Compound, Symmetry, Case, Functional, Remark, Energy of substitution [eV]
ordered GaSe0.5S0.5, -, "substitutional Bi impurity at the Se site in a sheet, sublattice concentration 1/8", r2SCAN+D4, doubtful: it includes the strain energy of another functional's geometry, 2.66
orthorhombic Y5Co2Si, "Fmmm, #69", "substitutional Zn impurity at the Co site (site 1 of 2), sublattice concentration 1/8", hybrid DFT (HSE06), -, -1.10
TlMnAlF6, P312, "Cl substituting for F, 1 in 18", DFT-PBEsol, -, 2.13
beta-mercuric sulfide, "F-43m, #216", "substitutional Mn impurity at the Hg site, sublattice concentration 1/16", AM05, doubtful: it includes the strain energy of another functional's geometry, -0.45
tetragonal NbPd14Ag, "P4/mmm, #123", "substitutional Zn impurity at the Pd site (site 1 of 5), sublattice concentration 1/28", PET-OMat-S (machine-learned potential), -, -1.32
tetragonal Sc4BBi2, "I4/mmm, #139", "substitutional Sn impurity at the Bi site, sublattice concentration 1/10", N12, doubtful: it includes the strain energy of another functional's geometry, -0.13
orthorhombic La3Cu, "Pnma, #62", "substitutional K impurity at the La site (15-fold site), sublattice concentration 1/24", DFT-PBEsol, -, 1.48
NiAs-type TiSe, P63/mmc, "Na substituting for Ti, 1 in 18", DFT (r2SCAN), -, 0.28